First-principles data

V_O + 2 H near the a-Al₂O₃/a-InGaZnO₄ interface, 5.1 Å into the a-Al₂O₃ from interface 1 / TASK (remark: one site in one model; shallow levels aren't counted; the passivant doesn't stay bonded at the defect) / stable charge with the Fermi level at the VBM of amorphous InGaZnO4: 4 e / stable charge with the Fermi level at the CBM of amorphous InGaZnO4: 2 e
an O vacancy with added N near the interface of amorphous SiO2 on amorphous InGaZnO4 (model 2), 0.5 Å into the amorphous InGaZnO4 from interface 1 / TASK (remark: one site in one model; shallow levels aren't counted; a charge that is stable in HSE06 wasn't tried in r2SCAN) / stable charge with the Fermi level at the VBM of amorphous InGaZnO4: 0.00 e / stable charge with the Fermi level at the CBM of amorphous InGaZnO4: -1 e